DFT results

compound & space group & case & functional & remark & result \\
\hline
TiF4 + SiH4 → Ti(SiH3)F3 + HF (silylation, gas phase) & - & - & ωB97X-D3(BJ) & - & Ti-Si distance (new bond, first product) 2.54 Å; MBO of the newly formed Ti–Si bond in product 1 0.96; partial atomic charge (Hirshfeld) on Ti in product 1 0.65 e; H-F bond length in the second product (bond formed by the reaction) 0.93 Å; MBO of the newly formed H–F bond in product 2 0.97 \\
gas-phase reaction CrBr4 → CrBr3 + Br & - & - & a collision-limit estimate on ωB97M(2)//PBE0-D3(BJ) & not checked against measurements & maximum possible log10 k∞ at 200 °C, k∞ in s⁻¹ -8.2; maximum possible log10 k∞ at 300 °C, k∞ in s⁻¹ -3.7; maximum possible log10 k∞ at 400 °C, k∞ in s⁻¹ -0.6 \\
clean Ru(0001) surface & - & C atom (bonded to 3 H and N; one of 6 alike) of intact adsorbed Al(NMe2)3, at a coverage of 0.99/nm² & PBEsol ΔSCF on r2SCAN+rVV10 geometries & its lab check passed, but had no case like this & EB(C 1s) (EF = 0, calibrated to one experimental line) 285.32 eV \\
isolated slab with 6 metal-atom layers built from bulk P21/c HfO2 in the (001) orientation & - & 2×1 cell, bare, doped with 2 Gd for Hf and 1 O vacancy per 53 Å² cell, dopants in the second cation layer & one-shot HSE06 on r2SCAN+rVV10 orbitals and geometries & not checked against measurements; includes a move of the O vacancy to the surface; the k-mesh can miss a band edge; 4f levels left out & IE (dopant-side face) 7.07 eV; ionisation potential of the surface furthest from the dopants 8.18 eV; EA (surface nearest the dopants) 2.50 eV; electron affinity (EA) at the face farther from the dopants 3.61 eV; calculated energy gap (counting any surface states) 4.6 eV \\
Ta2N (tantalum nitride) & P-31m, no. 162 & W diffusion by exchange with a vacancy, replacing tantalum, with a tantalum-site vacancy as its partner & HSE06 on r2SCAN geometries & not checked against measurements; a hybrid on so coarse a k-mesh is unreliable in a metal; activation energies built on it missed their lab check & migration energy in the (001) plane 4.00 eV; highest transition-state energy among the impurity hops, referenced to the ground-state impurity–vacancy complex 4.00 eV \\
cubic Y2O3 & Ia-3, no. 206 & Sn on the Y site, at the 8a Wyckoff position with 6 O nearest neighbours, average distance 2.28 Å & hybrid DFT (HSE06) & the host's gap may be too narrow; this method missed its lab check & (−/+) level relative to the valence band maximum 4.00 eV; (−/+) level's depth below the conduction band minimum 1.66 eV \\
diamond cubic Si & Fd-3m & interstitial Tc, charge 0, spin 1/2, about D2d symmetry, nucleus: Si with 4 Si at 2.36 Å, 5.93 Å from the atom with the most spin, mean of 8 alike & hybrid DFT (HSE06) & sensitive to the k-mesh & Voronoi spin population of the atom 0.006 electrons; local s-channel spin population (PAW-sphere projection) 0.001 electrons; PAW-sphere p spin population of the atom 0.001 electrons \\
an isolated pair of neutral P and Y atoms & - & lowest electronic state found, relative to the separate atoms & scalar-relativistic r2SCAN & not checked against measurements & interaction potential at an internuclear distance of 1.1 Å 76.10 eV; interaction potential at an internuclear distance of 1.2 Å 49.09 eV; interaction potential at an internuclear distance of 1.3 Å 31.75 eV; interaction potential at an internuclear distance of 1.4 Å 20.65 eV; interaction potential at an internuclear distance of 1.5 Å 12.72 eV; interaction potential at an internuclear distance of 1.6 Å 7.370 eV \\
WC (tungsten carbide) & P-6m2, no. 187 & Mn_i diffusion & DFT (r2SCAN) & not checked against measurements & migration energy in the (001) plane 3.14 eV; upper bound on the barrier to 3D long-range migration, Em 4.23 eV; highest saddle-point energy along the Mn diffusion path relative to bulk Mn 10.02 eV \\
the gas-phase ion-pair formation e⁻ + BMe2(CH2tBu) → BMe2⁺ + CH2tBu⁻ + e⁻ & - & - & r2SCAN-D4//ωB97X-D3(BJ) & not checked against measurements & reaction threshold energy from thermochemistry at 0 K 10.02 eV \\
[GaF(OH)(H2O)4]+ in aqueous media & - & singlet with an octahedral ligand arrangement & ωB97M-V/SMD//B3LYP-D4 with no outer waters & - & E(HOMO) -10.963 eV; LUMO energy (may be a diffuse state) 0.306 eV; continuum solvation energy -358.6 kJ/mol; μ about the COM 6.47 D \\
polar Pca2_1 Hf0.5Zr0.5O2(001) slab between the (110) faces of two molybdenum electrodes shorted together & - & 6 cation planes thick, ordered alloy, bcc Mo strained to fit the film, abrupt single-domain model, polarization counted from cubic fluorite, planes counted from the interface that the polarization points away from & r2SCAN+rVV10 & not checked against measurements & out-of-plane polar offset Δz(cation–anion) at cation plane 2 0.27 Å; out-of-plane polar offset Δz(cation–anion) at cation plane 3 0.28 Å; out-of-plane polar offset Δz(cation–anion) at cation plane 4 0.29 Å; out-of-plane polar offset Δz(cation–anion) at cation plane 5 0.28 Å \\
Ge–Te oxidation by Br2(aq) in GeTe modeled as the GeH2(OH)-TeGeH3 cluster & - & microsolvated by 3 additional H2O, etchant at 1 M, multistep oxidative route, not the lowest identified & PBE0-D3(BJ)/SMD//B3LYP-D4 & this method missed its lab check; rough, as a constrained structure stands in for a saddle & Gibbs free energy barrier at 25 °C (largest rise from the reactants or any preceding minimum) 23.7 kJ/mol \\
clean W(110) surface & - & inhibitor layer of butyl(dimethylamino)dimethylsilane (bound by SiMe2(nBu)(NMe2) → SiC8H20N* + ½ H2), A = 1.48 nm², θ = 0.7 molecules nm⁻² & r2SCAN+rVV10 & - & van der Waals surface coverage 0.39; largest opening diameter 6.4 Å; average elevation of the molecules' outermost atoms above the surface 5.4 Å \\
fluorite-type PtGa2 & - & after r2SCAN structural relaxation & DFT (r2SCAN) & - & Sharvin conductance per unit area through the (001) plane 0.942 ×10¹⁵ S/m²; Sharvin conductance per unit area through the (110) plane 0.892 ×10¹⁵ S/m²; Sharvin conductance per unit area through the (111) plane 0.937 ×10¹⁵ S/m² \\
aqueous cleavage of the Si-O bond of Si(OH)2-O in the ring Si(OH)2O(Si(OH)2O) (a cluster model of strained SiO2) by water & - & associative pathway in pure water, 3 extra explicit H2O & ωB97M-V/C-PCM//B3LYP-D4 & this method missed its lab check & Gibbs free energy barrier at 25 °C (largest rise from the reactants or any preceding minimum) 20.5 kJ/mol; log10(k_Eyring/s⁻¹) per bond at 25 °C in pure water 9.2 \\